DFT results

r2SCAN meta-GGA run on ZnAlIO6 (P-31c) finished: density = 5.52 g/cm³, energy above competing phases = 17 meV/atom, cohesive energy = 4.02 eV/atom
r2SCAN meta-GGA run on Ba2Sc8Ir5Cu3 (P4/nmm) finished: density = 7.52 g/cm³, energy above competing phases = 24 meV/atom, cohesive energy = 5.36 eV/atom, states at Fermi level = 0.51 per eV per atom
r2SCAN meta-GGA run on TiRh3Al2 (C2/m) finished: density = 8.26 g/cm³, energy above competing phases = 8 meV/atom, cohesive energy = 5.80 eV/atom, states at Fermi level = 0.27 per eV per atom
r2SCAN+rVV10 run on LiBa4BiTe3 (Pbcm) finished: density = 5.28 g/cm³, energy above competing phases = 32 meV/atom, cohesive energy = 3.99 eV/atom
r2SCAN meta-GGA run on Li2CaHf2N4 (R-3m) finished: density = 7.65 g/cm³, energy above competing phases = 0 meV/atom, cohesive energy = 5.71 eV/atom
r2SCAN+rVV10 run on Rb8H3O (R-3m) finished: density = 2.33 g/cm³, energy above competing phases = 62 meV/atom, cohesive energy = 1.77 eV/atom, states at Fermi level = 0.29 per eV per atom
r2SCAN meta-GGA run on Fe13Al4Si9 (P4/m) finished: density = 6.60 g/cm³, energy above competing phases = 18 meV/atom, cohesive energy = 4.78 eV/atom, states at Fermi level = 0.30 per eV per atom
r2SCAN+rVV10 run on thallium gallium diselenide (I4/mcm) finished: density = 6.94 g/cm³, energy above competing phases = -81 meV/atom, cohesive energy = 3.37 eV/atom; vs experiment: density = 6.72 g/cm³ (TlSe type, high-pressure form II, directly measured density)
r2SCAN meta-GGA run on KTl7U2O10 (Cm) finished: density = 8.99 g/cm³, energy above competing phases = 66 meV/atom, cohesive energy = 4.59 eV/atom
r2SCAN+rVV10 run on Bi10MnTe7 (P3m1) finished: density = 8.28 g/cm³, energy above competing phases = 17 meV/atom, cohesive energy = 2.78 eV/atom, states at Fermi level = 0.03 per eV per atom
r2SCAN+U run on CrSb2O6 (C2/c) finished: density = 6.24 g/cm³, energy above competing phases = 14 meV/atom
r2SCAN meta-GGA run on Na3NiAu2Bi3 (P-62m) finished: density = 9.17 g/cm³, energy above competing phases = 54 meV/atom, cohesive energy = 2.65 eV/atom, states at Fermi level = 0.38 per eV per atom
HSEsol run on Cs7Pt4AuBr8Cl16 (Cmm2) finished: density = 4.54 g/cm³, energy above competing phases = 37 meV/atom
r2SCAN meta-GGA run on HfNi2Pt (P4/mmm) finished: density = 14.73 g/cm³, energy above competing phases = 7 meV/atom, cohesive energy = 6.08 eV/atom, states at Fermi level = 0.18 per eV per atom
r2SCAN meta-GGA run on ordered Hf0.5Zr0.5Ni (Pmma) finished: density = 9.88 g/cm³, energy above competing phases = 0 meV/atom, cohesive energy = 5.82 eV/atom, states at Fermi level = 0.52 per eV per atom
r2SCAN meta-GGA run on HfMnBi (P4/nmm) finished: density = 11.60 g/cm³, energy above competing phases = 179 meV/atom, cohesive energy = 3.97 eV/atom, states at Fermi level = 0.35 per eV per atom